First-principles data

orthorhombic CaNi₂O₅ in Cmcm; HSE (remark: not the ground state); maximum spin magnetic moment on a single atom: 1.370 μ_B
orthorhombic Mg₂SiO₄ in Cmc2₁, Mo atom occupying a Si lattice site, site fraction 1/6; r²SCAN+D3(BJ)-ATM (remark: doubtful: differences from other cells or methods may come from unequal k-meshes, smearings or other settings); maximum spin magnetic moment on a single atom: 1.146 μ_B
(101) tetragonal FeCo₅ surface in P4/mmm, d_slab = 14.3 Å; HSE; maximum spin magnetic moment on a single atom: 3.258 μ_B
trigonal V₂WMoTe₈ in P3m1, neutral Mo vacancy defect, 48 atoms per supercell; r²SCAN; maximum spin magnetic moment on a single atom: 1.254 μ_B
(112̄0) trigonal SrFeO₆I surface in P312, d_slab = 10.4 Å; r²SCAN+rVV10 (remark: not the ground state); maximum spin magnetic moment on a single atom: 3.001 μ_B
(100) monoclinic Co₄PtNi₈ surface in C2/m, d_slab = 11.7 Å; HSE12s (remark: doubtful: the cells may be in different spin or electronic states, so their differences needn't come from the stated change); maximum spin magnetic moment on a single atom: 2.611 μ_B
(010) orthorhombic VO₂ surface in Cmcm, d_slab = 10.4 Å; HSE; maximum spin magnetic moment on a single atom: 1.436 μ_B
tavorite-type LiNiSO₄F; PBEsol+U; maximum spin magnetic moment on a single atom: 1.772 μ_B
monoclinic Mn₅BeTe₆ in Cm; SCAN+rVV10 (remark: not the ground state); maximum spin magnetic moment on a single atom: 4.485 μ_B
stannite Cu₂CdSnS₄, Pt atom occupying a Cd lattice site, site fraction 1/4; HSE; maximum spin magnetic moment on a single atom: 0.767 μ_B
CdCo2F6 in P-31m, (11-20) surface, 10.3 Å film; HISS; maximum spin magnetic moment on a single atom: 2.744 μ_B
Sr2LaNbN4 in Pmn21, neutral N vacancy (site 1 of 3), 32-atom cell; HSE (remark: doubtful: differences from other cells or methods may come from unequal k-meshes, smearings or other settings); maximum spin magnetic moment on a single atom: 0.041 μ_B
Cu2MnSiSe4 in Pmn21; mBJ; maximum spin magnetic moment on a single atom: 4.243 μ_B
β-CuB₄O₇; r²SCAN+D3(BJ)-ATM; maximum spin magnetic moment on a single atom: 0.734 μ_B
Hf3MnIr2 in P4/mmm, (110) surface, 4.6 Å film; HSE; maximum spin magnetic moment on a single atom: 3.974 μ_B
trigonal SrSiV₂O₈ in P3̄, neutral O vacancy defect (3-fold site), 36 atoms per supercell; r²SCAN0 (remark: doubtful: the result may have an error that comes from the set-up or the analysis); maximum spin magnetic moment on a single atom: 0.765 μ_B
H2FePO5 in C2/c; DFT-LDA (remark: not the ground state); maximum spin magnetic moment on a single atom: 4.168 μ_B
La6Al2NO in Fm-3m, Fe substituting for Al, 1 in 8; HSE; maximum spin magnetic moment on a single atom: 3.666 μ_B
Fe3AlN4 in R3m; LAK (remark: doubtful); maximum spin magnetic moment on a single atom: 3.358 μ_B
monoclinic CaLa₂RuO₆ in P2₁/c; DFT-LDA; maximum spin magnetic moment on a single atom: 1.372 μ_B
trigonal Ca₂MnI₆ in P3̄1m; HSEsol; maximum spin magnetic moment on a single atom: 4.713 μ_B
orthorhombic WTi₃O₈ in Pmm2; HISS (remark: doubtful: the run may have ended in a false, metastable or unconverged electronic or spin state); maximum spin magnetic moment on a single atom: 0.659 μ_B
FePd2O6 in P-31m; v2-sregTM; maximum spin magnetic moment on a single atom: 1.753 μ_B
Ni4ZnO5 in Immm, (001) surface, 14.6 Å film; HSEsol (remark: not the ground state); maximum spin magnetic moment on a single atom: 1.746 μ_B